DFT results

| Crystal | Space group | Case | Theory | Valence band maximum below the vacuum level [eV] |
|---|---|---|---|---|
| In4GeSb2Te (101) surface | No. 121 | top layer half a layer of Te, then In, from the bulk band edges | HSE06 | 5.1 |
| CuBe2GaSe4 (101) surface | No. 121 | top layer half a layer of Cu, then Se, from the bulk band edges | r2SCAN | 5.3 |
| Ca3MgTe4 (111) surface | No. 123 | top layer CaTe, then MgTe, from the bulk band edges | r²SCAN+rVV10 | 4.7 |
| Hf2NiRuSb2 (110) surface | No. 122 | top layer Hf2NiRuSb2, then Hf2NiRuSb2, from the bulk band edges | r2SCAN | 4.2 |
| Y4GeO8 (010) surface | No. 62 | top layer O, then O, Y and Y2GeO4, from the bulk band edges | HSE06 | 6.5 |
| chalcopyrite CuGaSe2 (110) surface | - | top layer CuGaSe2, then CuGaSe2, from the bulk band edges | r2SCAN | 5.1 |
| low-temperature monoclinic BaBiO3 (10-1) surface | No. 14 | top layer half a layer of O, then O, from the bulk band edges | r2SCAN | 4.6 |
| Cu2O(SO4) | C2/m | (001) surface, ending in O over S, from the bulk band edges | HSE06 | 9.8 |
| Sr2GaTaO6 | I4/m | (110) surface, ending in Sr2O2 over O, from the bulk band edges | r2SCAN | 4.4 |
| ThTi2O6 (111) surface | No. 15 | top layer O, then O and TiO2, from the bulk band edges | HSE06 | 8.0 |
| lindbergite (MnC2O4·2H2O) | - | (20-1)-oriented surface, top layer 2 H, then O, from the bulk band edges | HSE06 | 5.8 |
| Ba2CoO4 (101) surface | No. 62 | top layer 2 O, then Ba, from the bulk band edges | HSE06 | 5.6 |
| CuInSeS | Cc | (110) surface, ending in Cu over S, from the bulk band edges | r2SCAN | 5.3 |
| Ca4PdO6 (11-20) surface | No. 167 | top layer Ca2O2, then Ca, from the bulk band edges | HSE06 | 5.2 |
| Al2SbAs (001) surface | No. 115 | top layer half a layer of Al, then Sb, from the bulk band edges | r²SCAN+rVV10 | 5.2 |
| ScCrO3 (121) surface | No. 62 | top layer O, then 2 O, O, O, Sc and Sc, from the bulk band edges | HSE06 | 7.1 |
| hexagonal GdH3 (0001) surface | No. 165 | top layer 3 H, then H, from the bulk band edges | r2SCAN | 4.7 |
| half-Heusler TiPtSn (100) surface | - | top layer TiSn, then Pt, from the bulk band edges | r2SCAN | 4.5 |
| NbV3O10 (001) surface | No. 115 | top layer 2 O, then 3 O, from the bulk band edges | HSE06 | 8.4 |
| Rb7Au5O2 | Immm | (101) surface, ending in Au over 2 Rb, from the bulk band edges | HSE06 | 3.9 |
| FeHfSbO6 (110) surface | No. 102 | top layer 3 O, then Fe2Hf2Sb2O6, from the bulk band edges | r²SCAN+U | 8.0 |
| Sr2CaSbN (100) surface | No. 123 | top layer half a layer of SrCaN, then SrSb, from the bulk band edges | HSE06 | 2.3 |
| ZnAl2O4 spinel (111) surface | - | top layer half a layer of Al, then Zn, from the bulk band edges | r2SCAN | 4.8 |
| Ba2NH | R-3m | (0001) surface, ending in half a plane of H over Ba, from the bulk band edges | HSE06 | 3.9 |
| La3SbN2 | Pmmn | (001) surface, ending in Sb over 2 La, from the bulk band edges | r2SCAN | 2.7 |
| BaMnO(BO3) | No. 62 | (100)-oriented surface, top layer half a layer of O, then B, from the bulk band edges | HSE06 | 6.4 |
| AgInS2 | R-3m | (11-20) surface, ending in AgInS2 over AgInS2, from the bulk band edges | HSE06 | 6.0 |
| rutile MgF2 (110) surface | - | top layer F, then Mg2F2, from the bulk band edges | r2SCAN | 10.3 |
| Cu2SiSe3 (13-3) surface | No. 9 | top layer Cu2SiSe3, then Cu2SiSe3, from the bulk band edges | r2SCAN | 5.2 |
| In3AlSb4 (110) surface | No. 215 | top layer InAlSb2, then In2Sb2, from the bulk band edges | r²SCAN+rVV10 | 4.9 |
| UO2(IO3)2 (010) surface | No. 14 | top layer O, then I, from the bulk band edges | HSE06 | 8.8 |
| BaSrTi2O6 (100) surface | No. 107 | top layer half a layer of O, then BaSrTi2O2, from the bulk band edges | HSE06 | 6.9 |